noncrystalline SiO2 surface with 4.1 OH per 100 Å², etch step (*O)Si(OH)3 + H2O(g) → *OH + Si(OH)4(g) (H2O breaking the last Si-O back bond, with a neighbouring group of the surface as the proton's relay; once the site has reacted with 2 H2O), Si site with initial Si-O bond lengths of 1.62, 1.63, 1.63 and 1.63 Å, cleavage of the 1.63 Å bond, 1.45 nm² surface cell
functional: r²SCAN+rVV10
remark: one patch of a glass that a learned potential made; one site of one small amorphous model; the surface is metastable, as it has a lower form
slab valence band maximum (VBM) including surface states, relative to vacuum, before reaction: -7.85 eV
vacuum-aligned LUMO level of the starting slab: -1.60 eV
highest occupied energy level of the slab relative to vacuum after the reaction step and removal of any gaseous product: -7.96 eV
vacuum-aligned lowest unoccupied level of the product slab, free of gaseous products: -1.71 eV

monoclinic HfO2 in P21/c, carbon replacing oxygen, 3-fold O site, q = -2, 1e20 cm⁻³ defects, no phonon-carrier scattering, isotropic average
functional: PBEsol (partly with r²SCAN force constants) + T-matrix and Boltzmann transport
remark: the same calculation in r2SCAN missed its lab check on dopants that give free carriers; the defect's scattering is probably a little low; the host's anharmonic force constants fit less well than usual
lattice thermal conductivity reduction at 300 K: 17 %
extra thermal resistivity at T = 300 K: 16 m K/kW

a-InGaZnO4 (low density, 5.53 g/cc), O atom (bonded to 2 In and 1 Ga at 1.84 to 2.34 Å), undefected host, quenched structure no. 5
functional: HSE06 on r²SCAN geometries
remark: such values missed their lab check; a learned potential made the glass
C_Q (e²qQ/h) of ¹⁷O: 6.20 MHz

perovskite YScO3, stress-free, space group Pnma, pseudocubic axes a ≤ b ≤ c
functional: DFT (PBEsol)
remark: the same calculation in r2SCAN+rVV10 missed its lab check
soft-mode frequency along the a axis: 185 cm^-1
soft-mode frequency (E ∥ b): 185 cm^-1
soft phonon frequency for polarization along c: 116 cm^-1
relative weight of the soft mode in the phonon part of the permittivity (E ∥ a): 0.27
proportion of the ionic dielectric response along b arising from the soft phonon: 0.27
soft-mode dielectric strength normalised to the sum over all polar phonons (E ∥ c): 0.67